{"formula": "Co-Pd-Sn compound Co2PdSn4", "sg": "R-3m", "xc": "DFT-PBEsol", "bulk modulus B0 [GPa]": 121}
{"formula": "InAl2PAs2", "sg": "I-4m2", "case": "uniaxially strained by -1% along [110]", "xc": "DFT-HSE06", "calculated energy band gap [eV]": 1.97}
{"formula": "NiSi2P3", "sg": "Imm2", "case": "uniaxially strained by +3% along [100]", "xc": "DFT-PBEsol", "remark": "doubtful", "strain energy [meV atom⁻¹]": 5.992}
{"formula": "Hf-Pd-Cu compound HfPdCu", "sg": "I4mm", "xc": "PET-MAD-S 1.6 (machine-learned potential)", "remark": "without LO-TO splitting", "maximum zone-center phonon frequency (no LO-TO splitting) [cm⁻¹]": 190}
{"formula": "SrCaNCl", "sg": "R3m", "xc": "DFT-HSE06", "calculated Eg (direct) [eV]": 3.184}
{"formula": "MgNiP (magnesium nickel phosphide)", "sg": "I4/mmm", "xc": "PBEsol+DMFT", "calculated energy band gap [eV]": 0.00}
{"formula": "K2TlAsI6", "sg": "R3", "xc": "MS-PBEl", "mean atomic volume [Å^3/atom]": 46.9}
{"formula": "Sr2Y2O5 (strontium yttrium oxide)", "sg": "C2/m", "xc": "MACE-MPA-0 (machine-learned potential)", "formation enthalpy [eV per atom]": -3.29}
{"formula": "Sr3Ga2SnSi", "sg": "Imm2", "case": "+0.75% shear strain between [001] and [100]", "xc": "DFT-PBEsol", "remark": "without LO-TO splitting", "maximum zone-center phonon frequency (no LO-TO splitting) [cm⁻¹]": 274}
{"formula": "Sr-Pt-Au-Zn compound SrPtAuZn", "sg": "R3m", "case": "lattice parameters set to SrPtCuZn values", "xc": "DFT-PBEsol", "remark": "doubtful", "average electron speed at the Fermi level [10⁵ m/s]": 6.952}
{"formula": "Sc3NiPt2", "sg": "P-3m1", "xc": "PET-OMAD-S (machine-learned potential)", "bulk modulus B0 [GPa]": 128}
{"formula": "manganese diboride (MnB2)", "sg": "P63/mmc", "xc": "DFT-HSE06", "remark": "doubtful", "lowest Γ-point phonon frequency excluding acoustic modes (imaginary reported as negative) [cm⁻¹]": 127.8}
{"formula": "ordered In2S0.5Se0.5Te2", "sg": "Pm", "case": "lattice parameters set to Sb4SSeTe4 values", "xc": "BEEF-vdW", "mean density of states in a window of roughly ±0.2 eV centred on EF [states/eV per atom]": 0.139}
{"formula": "Ti2AlSb3 (titanium aluminum antimonide)", "sg": "P-4m2", "xc": "optB88-vdW", "mean atomic volume [Å^3/atom]": 20.7}
{"formula": "HfFeCoGa", "sg": "F-43m", "xc": "DFT-HSE06", "calculated energy band gap [eV]": 0.93}
{"formula": "Cd-In compound Cd3In", "sg": "Pm-3m", "xc": "PET-OMAD-S (machine-learned potential)", "mean atomic volume [Å^3/atom]": 22.0}
{"formula": "YHf2N3 (yttrium hafnium nitride)", "sg": "I4/mmm", "xc": "DFT-r2SCAN", "mean density of states in a window of roughly ±0.2 eV centred on EF [states/eV per atom]": 0.232}
{"formula": "ordered In0.2Ga0.6Al0.2Sb", "sg": "R3m", "case": "under biaxial strain of +2% in the (0001) plane", "xc": "GAM", "lowest Γ-point phonon frequency excluding acoustic modes (imaginary reported as negative) [cm⁻¹]": 29.86}
{"formula": "ordered CdS0.25Se0.25Te0.5", "sg": "Amm2", "xc": "DFT (LDA)", "electron effective mass m* [mₑ]": 0.05}
{"formula": "Mg2HfZrAu4", "sg": "P4/mmm", "xc": "PET-MAD-S 1.6 (machine-learned potential)", "mean atomic volume [Å^3/atom]": 18.6}
{"formula": "ordered In0.25Ga0.75P0.75As0.25", "sg": "R3m", "case": "under biaxial strain of -1% in the (0001) plane", "xc": "DFT-HSE06", "calculated energy band gap [eV]": 1.19}
{"formula": "ordered In0.2Ga0.4Al0.4N", "sg": "Imm2", "xc": "SG4", "remark": "doubtful", "mh* (harmonic average over directions) [mₑ]": 0.522}
{"formula": "Hf2TiO6 (hafnium titanium oxide)", "sg": "P-3m1", "xc": "DD-r²SCANH+SOC", "calculated energy band gap [eV]": 4.59}
{"formula": "SrLaPd2P2 (strontium lanthanum palladium phosphide)", "sg": "P-3m1", "xc": "PET-MAD-S 1.6 (machine-learned potential)", "bulk modulus B0 [GPa]": 75}
{"formula": "ruthenium aluminide (RuAl)", "sg": "P2/m", "case": "lattice parameters set to AgAl values", "xc": "DFT-HSE06", "mean density of states in a window of roughly ±0.2 eV centred on EF [states/eV per atom]": 0.686}
{"formula": "MgAu2GeO4", "sg": "I-4", "case": "lattice parameters set to MgAg2GeO4 values", "xc": "optB88-vdW", "mean density of states in a window of roughly ±0.2 eV centred on EF [states/eV per atom]": 0.416}
{"formula": "MoOBr2I2", "sg": "C2/m", "xc": "DFT-r2SCAN", "mean density of states in a window of roughly ±0.2 eV centred on EF [states/eV per atom]": 0.271}
{"formula": "ScYN2 (scandium yttrium nitride)", "sg": "Pmm2", "xc": "HISS", "calculated Eg (direct) [eV]": 1.508}
{"formula": "Ga4B2As3Sb3", "sg": "P3m1", "xc": "DFT (LDA)", "calculated energy band gap [eV]": 0.00}
{"formula": "TiMoSi (titanium molybdenum silicide)", "sg": "Fmmm", "xc": "DFT-r2SCAN", "e-ph coupling constant": 0.554, "electron mean free path at 300 K [nm]": 2.710}
{"formula": "Pb2TeBr2", "sg": "R-3m", "xc": "SCAN+rVV10", "mean atomic volume [Å^3/atom]": 34.6}
{"formula": "HfSeH2", "sg": "R-3m", "xc": "rVV10", "remark": "without LO-TO splitting", "maximum zone-center phonon frequency (no LO-TO splitting) [cm⁻¹]": 1292}